r2SCAN+rVV10 predicts that AgInSiSe4 in I-4 has an energy of formation of -0.52 eV per atom.
r2SCAN+rVV10 gives Sr3Al2N4 in Pnna an energy of formation of -1.27 eV per atom.
DFT (r2SCAN) gives Cs2K5Au3 in Cmc21 an energy of formation of -0.18 eV per atom.
Experimentally, Sc2O3 (Ia-3) has a formation enthalpy of -1908 kJ/mol. r2SCAN+rVV10 predicts that Sc2O3 (scandium oxide) in R-3 (non-spin-polarized) has an energy of formation of -3.88 eV per atom.
DFT (r2SCAN) predicts that CeB4 in P4/mbm has an energy of formation of -0.67 eV per atom.
DFT (r2SCAN) predicts that Zr2Ni2Pb in Cmmm has an energy of formation of -0.45 eV per atom.
hybrid DFT (HSE06) predicts that Ti2VO4 in Fdd2 has an energy of formation of -2.89 eV per atom.
DFT (r2SCAN) predicts that NaCaAlSi2O7 in Cmm2 has an energy of formation of -3.10 eV per atom.